First-principles data

1. Ba4La3F17 in P1: r2SCAN shifted to the HSE06 gap direct absorption onset at α = 1 μm⁻¹ 9.09 eV, calculated absorption onset energy minus bandgap 0.82 eV, direct absorption onset at α = 10 μm⁻¹ 9.31 eV, direct absorption coefficient at 589 nm 0.00 per μm, ideal solar cell efficiency for a 0.5 μm thick absorber with direct absorption only 0.0 %
2. Na6UMo4O18 in P-1: r2SCAN shifted to the HSE06 gap direct absorption onset at α = 1 μm⁻¹ 4.32 eV, calculated absorption onset energy minus bandgap 0.05 eV, direct absorption onset at α = 10 μm⁻¹ 4.65 eV, direct absorption coefficient at 589 nm 0.00 per μm, ideal solar cell efficiency for a 0.5 μm thick absorber with direct absorption only 0.0 %
3. Er5O4(SeO3)2Cl3 in C2/m: r2SCAN shifted to the HSE06 gap (remark: 4f levels left out) direct absorption onset at α = 1 μm⁻¹ 5.75 eV, calculated absorption onset energy minus bandgap 0.34 eV, direct absorption onset at α = 10 μm⁻¹ 5.92 eV, direct absorption coefficient at 589 nm 0.00 per μm, ideal solar cell efficiency for a 0.5 μm thick absorber with direct absorption only 0.0 %
4. Y2Ge2O7 in C2/m: r2SCAN shifted to the HSE06 gap direct absorption onset at α = 1 μm⁻¹ 6.01 eV, calculated absorption onset energy minus bandgap 0.11 eV, direct absorption onset at α = 10 μm⁻¹ 6.87 eV, direct absorption coefficient at 589 nm 0.00 per μm, ideal solar cell efficiency for a 0.5 μm thick absorber with direct absorption only 0.0 %
5. CsYTe3O8 in R-3: r2SCAN shifted to the HSE06 gap direct absorption onset at α = 1 μm⁻¹ 4.73 eV, calculated absorption onset energy minus bandgap 0.06 eV, direct absorption onset at α = 10 μm⁻¹ 4.86 eV, direct absorption coefficient at 589 nm 0.00 per μm, ideal solar cell efficiency for a 0.5 μm thick absorber with direct absorption only 0.0 %
6. RbCrP2SeS6 in C2: r2SCAN+rVV10 shifted to the HSE06 gap direct absorption onset at α = 1 μm⁻¹ 3.15 eV, calculated absorption onset energy minus bandgap 0.08 eV, direct absorption onset at α = 10 μm⁻¹ 3.51 eV, direct absorption coefficient at 589 nm 0.00 per μm, ideal solar cell efficiency for a 0.5 μm thick absorber with direct absorption only 3.1 %
7. K2CaCuCl5 in Cmc2_1: r2SCAN+rVV10 shifted to the HSE06 gap direct absorption onset at α = 1 μm⁻¹ 4.20 eV, calculated absorption onset energy minus bandgap 0.06 eV, direct absorption onset at α = 10 μm⁻¹ 5.97 eV, direct absorption coefficient at 589 nm 0.00 per μm, ideal solar cell efficiency for a 0.5 μm thick absorber with direct absorption only 0.0 %
8. C5H8LiNO4 in P2_12_12_1: r2SCAN+rVV10 shifted to the HSE06 gap direct absorption onset at α = 1 μm⁻¹ 6.39 eV, calculated absorption onset energy minus bandgap 0.07 eV, direct absorption onset at α = 10 μm⁻¹ 6.49 eV, direct absorption coefficient at 589 nm 0.00 per μm, ideal solar cell efficiency for a 0.5 μm thick absorber with direct absorption only 0.0 %
9. Rb2Cd3(SO4)3(OH)2·2H2O in Cmc2_1: r2SCAN shifted to the HSE06 gap direct absorption onset at α = 1 μm⁻¹ 5.51 eV, calculated absorption onset energy minus bandgap 0.28 eV, direct absorption onset at α = 10 μm⁻¹ 7.34 eV, direct absorption coefficient at 589 nm 0.00 per μm, ideal solar cell efficiency for a 0.5 μm thick absorber with direct absorption only 0.0 %
10. SiNCl in Pca2_1: r2SCAN+rVV10 shifted to the HSE06 gap direct absorption onset at α = 1 μm⁻¹ 7.31 eV, calculated absorption onset energy minus bandgap 0.34 eV, direct absorption onset at α = 10 μm⁻¹ 7.54 eV, direct absorption coefficient at 589 nm 0.00 per μm, ideal solar cell efficiency for a 0.5 μm thick absorber with direct absorption only 0.0 %
11. LuBr3 in R-3: r2SCAN+rVV10 shifted to the HSE06 gap direct absorption onset at α = 1 μm⁻¹ 5.50 eV, calculated absorption onset energy minus bandgap 0.30 eV, direct absorption onset at α = 10 μm⁻¹ 5.70 eV, direct absorption coefficient at 589 nm 0.00 per μm, ideal solar cell efficiency for a 0.5 μm thick absorber with direct absorption only 0.0 %
12. PbClF in Pnma: r2SCAN shifted to the HSE06 gap direct absorption onset at α = 1 μm⁻¹ 5.17 eV, calculated absorption onset energy minus bandgap 0.40 eV, direct absorption onset at α = 10 μm⁻¹ 5.44 eV, direct absorption coefficient at 589 nm 0.00 per μm, ideal solar cell efficiency for a 0.5 μm thick absorber with direct absorption only 0.0 %